DFT results

According to PBE+D3(BJ), AsSbSeTe2 in #160 has a density of 6.411 g/cm3, an average nearest-neighbor distance of 2.886 Å, a unit-cell parameter a of 4.069 Å, a unit-cell parameter c of 28.77 Å and a ⟨d⟩ from the As site to its 6 NNs of 2.840 Å.
According to rev-vdW-DF2, lead tin sulfide (PbSnS2) in #160 has a density of 5.123 g/cm3, an average nearest-neighbor distance of 2.649 Å, a unit-cell parameter a of 3.828 Å, a unit-cell parameter c of 29.89 Å and a ⟨d⟩ from the Pb site to its 3 NNs of 2.674 Å. As measured, PbSnS2 (teallite, Pnma) has a density of 6.4 g/cm³.
At the DFT (PBE) level, silver niobium tungsten oxide (AgNbWO6) in #146 shows a density of 6.611 g/cm3, an average nearest-neighbor distance of 1.929 Å, a unit-cell parameter a of 5.521 Å, a unit-cell parameter c of 13.72 Å and a ⟨d⟩ from the Ag site to its 6 NNs of 2.577 Å.
At the DFT (PBEsol) level, titanium molybdenum tin telluride (TiMo2SnTe8) in #12 shows a density of 6.885 g/cm3, an average nearest-neighbor distance of 2.737 Å, a unit-cell parameter a of 12.73 Å, a unit-cell edge length b of 7.131 Å, a unit-cell parameter c of 8.458 Å and a conventional unit-cell parameter β of 119.9 °.
According to DFT (PBEsol), hafnium niobium nitride (HfNbN2) in #187 has a density of 11.41 g/cm3, an average nearest-neighbor distance of 2.209 Å, a unit-cell parameter a of 3.023 Å, a unit-cell parameter c of 5.505 Å and a ⟨d⟩ from the Nb site to its 6 NNs of 2.195 Å.
According to DFT-LDA, ScAlN2 in P3m1 has a density of 3.485 g/cm3, an average nearest-neighbor distance of 1.923 Å, a unit-cell parameter a of 3.305 Å, a unit-cell parameter c of 5.034 Å and a ⟨d⟩ from the Sc site to its 4 NNs of 2.029 Å.
According to r2SCAN meta-GGA, simple cubic elemental tin has a density of 6.887 g/cm3, an average nearest-neighbor distance of 3.059 Å, a unit-cell parameter a of 3.059 Å and a ⟨d⟩ from the Sn site to its 6 NNs of 3.059 Å. Experimentally, Sn (white, I41/amd) has a density of 7298 kg/m³ (293 K).
According to DFT (PBE), lead titanium tin oxide (Pb2TiSnO6) in #123 has a density of 8.465 g/cm3, an average nearest-neighbor distance of 2.154 Å, a unit-cell parameter a of 4.061 Å, a unit-cell parameter c of 8.054 Å and a ⟨d⟩ from the Pb site to its 12 NNs of 2.864 Å.
At the DFT (PBEsol) level, MgCdSSe in #160 shows a density of 5.165 g/cm3, an average nearest-neighbor distance of 2.677 Å, a unit-cell parameter a of 3.836 Å, a unit-cell parameter c of 18.75 Å and a ⟨d⟩ from the Cd site to its 6 NNs of 2.745 Å.
According to DFT (PBE), Al3PSb2 in #119 has a density of 3.671 g/cm3, an average nearest-neighbor distance of 2.563 Å, a unit-cell parameter a of 4.234 Å, a unit-cell parameter c of 17.93 Å and a ⟨d⟩ from the Al site to its 4 NNs of 2.595 Å.
According to DFT (PBEsol), intermetallic Cs4PdNiBi4 in #12 has a density of 6.586 g/cm3, an average nearest-neighbor distance of 3.008 Å, a unit-cell parameter a of 14.88 Å, a unit-cell edge length b of 7.654 Å, a unit-cell parameter c of 6.787 Å and a conventional unit-cell parameter β of 91.30 °.
At the DFT (PBEsol) level, ScAl2F9 in P4/mmm shows a density of 2.805 g/cm3 and an average nearest-neighbor distance of 1.843 Å.
At the DFT (PBE) level, intermetallic Cu3Pt in #225 shows a density of 12.28 g/cm3, an average nearest-neighbor distance of 2.568 Å, a unit-cell parameter a of 5.931 Å and a ⟨d⟩ from the Pt site to its 8 NNs of 2.568 Å.
At the DFT (PBE) level, HfZrGeSnO8 in #82 shows a density of 7.283 g/cm3, an average nearest-neighbor distance of 1.944 Å, a unit-cell parameter a of 5.021 Å, a unit-cell parameter c of 10.65 Å and a ⟨d⟩ from the Sn site to its 4 NNs of 2.007 Å.
According to DFT (PBE), lithium lead silicide (Li18Pb5Si3) in #156 has a density of 4.341 g/cm3, an average nearest-neighbor distance of 2.698 Å, a unit-cell parameter a of 4.641 Å, a unit-cell parameter c of 25.53 Å and an avg. 1NN shell distance (Pb site) of 3.025 Å.
At the DFT (PBEsol) level, PbHgSeTe in P3m1 shows a density of 7.119 g/cm3, an average nearest-neighbor distance of 2.811 Å, a unit-cell parameter a of 4.380 Å, a unit-cell parameter c of 8.627 Å and a ⟨d⟩ from the Hg site to its 4 NNs of 2.715 Å.
According to DFT (PBEsol), AlGaNAs in Pmm2 has a density of 4.806 g/cm3, an average nearest-neighbor distance of 2.091 Å, a unit-cell parameter a of 3.488 Å, a unit-cell edge length b of 3.630 Å, a unit-cell parameter c of 5.067 Å and a ⟨d⟩ from the N site to its 4 NNs of 2.018 Å.
According to DFT (PBEsol), LiPd4PBi2 in P4/mmm has a density of 7.904 g/cm3, an average nearest-neighbor distance of 2.533 Å, a unit-cell parameter a of 3.855 Å, a unit-cell parameter c of 12.46 Å and a ⟨d⟩ from the Pd site to its 2 NNs of 2.393 Å.
According to DFT (PBE), cubic perovskite potassium trifluoronickelate in #221 ((001) in-plane biaxial strain of -3%) has a density of 4.000 g/cm3, an average nearest-neighbor distance of 2.153 Å, a smallest first-neighbour distance of potassium of 2.784 Å, a distance from K to its farthest first-shell neighbor of 2.858 Å and a strain along the (001) plane normal of 2.080 %. In the lab, unstrained KNiF3 (cubic perovskite, Pm-3m) shows a density of 3.986 g/cm³ (298 K, X-ray density).
According to DFT (PBE), TiCd2 in P63/mmc has a density of 7.343 g/cm3, an average nearest-neighbor distance of 2.879 Å, a unit-cell parameter a of 5.648 Å, a unit-cell parameter c of 8.929 Å and an avg. 1NN shell distance (Cd site) of 3.001 Å.
According to DFT (PBEsol), barium manganese phosphide (BaMn2P2) in #164 has a density of 5.554 g/cm3, an average nearest-neighbor distance of 2.421 Å, a unit-cell parameter a of 3.765 Å, a unit-cell parameter c of 7.528 Å and a ⟨d⟩ from the Ba site to its 6 NNs of 3.171 Å.
According to DFT (PBEsol), SnSi5 in I-4m2 has a density of 3.240 g/cm3, an average nearest-neighbor distance of 2.404 Å, a unit-cell parameter a of 3.964 Å, a unit-cell parameter c of 16.91 Å and a ⟨d⟩ from the Sn site to its 4 NNs of 2.544 Å.
At the rev-vdW-DF2 level, ordered Ge0.5Si0.5Sb in #160 shows a density of 4.392 g/cm3, an average nearest-neighbor distance of 2.632 Å, a unit-cell parameter a of 4.071 Å, a unit-cell parameter c of 27.21 Å and a ⟨d⟩ from the Ge site to its 3 NNs of 2.702 Å.
According to DFT (PBEsol), ordered Ta0.5Nb0.5C in #12 (R-3m-ordered) has a density of 11.26 g/cm3 and an average nearest-neighbor distance of 2.216 Å.